Calculated properties

1. PbCdSe2 (space group P63mc), -4.5% [11-20] uniaxial strain, lateral dimensions fixed: HSE06 hybrid DFT calculated minimum direct energy gap 1.790 eV
2. CoNi (space group R-3m): DFT (PBEsol) electronic density of states near the Fermi level (within about 0.2 eV) 1.076 states/eV per atom, average band velocity magnitude at EF 3.459 10⁵ m/s, spin polarization near the Fermi level -70.57 %, maximum atom-resolved spin moment 1.640 Bohr magnetons, E − E(P4/nmm) 8.71 meV atom⁻¹ [measured: CoNi (Fm-3m): ordered moment 1.8 μB (for Co, neutron diffraction)]
3. UAsSe (space group P4/nmm): PET-OMat-S (machine-learned potential) isotropic shear modulus μ (Hill approximation) 46.88 GPa, isotropic Young's modulus in the Voigt–Reuss–Hill (VRH) scheme 117.0 GPa, C11 133.3 GPa, C12 81.62 GPa, C13 41.92 GPa, C33 113.1 GPa
4. CmS2 (space group P21/m), +0.8% uniaxial strain along [001]: MS1 maximum atom-resolved spin moment 6.750 Bohr magnetons
5. CoPt5 (space group C2/m): EAM (force field) cell volume per atom 14.3 Å3/atom
6. Sr2RuFeO6 (space group C2/m), -0.5% [100] uniaxial strain: PBEsol+DMFT calculated band gap 0.69 eV
7. C10H4Cl5NO2S (space group P-1): HSE06+D3(BJ) lowest ω_opt(Γ) (< 0 if imaginary) 28.87 cm^-1
8. Zr4B3C (space group Pm-3m): r2SCAN meta-GGA cell volume per atom 14.3 Å3/atom
9. Li5RuO4 (space group C2/m): DFT (PBEsol) ΔEf -1.67 eV per atom
10. Zr5TaRu8Ga2 (space group P2/m): DFT (PBEsol) electronic density of states near the Fermi level (within about 0.4 eV) 0.295 states/eV per atom
11. YGe3 (space group Cmcm): vdW-DF-cx electronic density of states near the Fermi level (within about 0.2 eV) 0.315 states/eV per atom
12. AuSnBi (space group R-3m): rVV10 lowest ω_opt(Γ) (< 0 if imaginary) 32.62 cm^-1
13. Mg6Te5Se (space group C2/m): DFT (PBEsol) ΔEf -0.89 eV per atom
14. MoTlCl6 (space group Fm-3m): r2SCAN meta-GGA cell volume per atom 41.4 Å3/atom
15. Mg2PtPd3 (space group Cmmm), +2.25% biaxial strain in the (001) plane: r²SCAN+SOC cell volume per atom 15.6 Å3/atom
16. Mg5ZnSe3Te3 (space group P3m1), +1.5% isotropic strain within the (11-20) plane: HSE06 hybrid DFT out-of-plane strain ε⊥ for the (11-20) orientation -1.315 %